First-principles data

At the r2SCAN meta-GGA level, Sr2Au3InGe4 in P-4m2 shows a bare Drude plasma energy of 4.34 eV, an unscreened plasma energy (minimum over polarisation directions) of 2.94 eV, a lowest plasmon frequency of 12.89 eV, a solar absorptance at zero transmittance of 42 %, a luminous transmittance of a 10 nm thick film of 25 % and a hyperbolic spectral bandwidth Δ(ħω) of 0.00 eV.
According to r2SCAN meta-GGA, Li2Mg3Ir2Al in P-4m2 has a bare Drude plasma energy of 5.67 eV, an unscreened plasma energy (minimum over polarisation directions) of 5.24 eV, a lowest plasmon frequency of 6.05 eV, a −Re(ε)/Im(ε) at a wavelength of 633 nm of 0.70, a solar absorptance at zero transmittance of 31 % and a luminous transmittance of a 10 nm thick film of 30 %.